Simulation summary

* reduced-density amorphous InGaZnO₄ (ρ = 4.75 g cm⁻³), In atom (bonded to 5 O; 3.10 Å from the defect) at interstitial H (charge -1; as H on metal; nearest metals Zn at 1.6 Å, In at 2.5 Å, Zn at 2.7 Å, Zn at 3.0 Å and In at 3.1 Å): DFT-r2SCAN (remark: not checked against measurements; a learned potential made the glass; usually not the lowest form at this charge; includes a lasting rearrangement of the glass; without the cell's charged background, about 0.2 eV higher per unit of positive charge; with the core hole its sign may differ) initial-state In 1s binding-energy shift (relative to its element's mean in the defect-free film) 0.28 eV, initial-state In 1s binding-energy shift (relative to the same atom without the defect) 0.10 eV